Simulation summary

Formula & Space group & System & Method & Result \\
\hline
YGaAl2N4 & Pmm2 & +3.6% uniaxial strain along [010] & r2SCAN & static dielectric constant ε$_0$ 11.0 \\
Ba$_2$Ca$_2$Au$_4$As$_3$P & Cm & under an applied pressure of 3 GPa & HISS & volume 23.1 Å³ per atom \\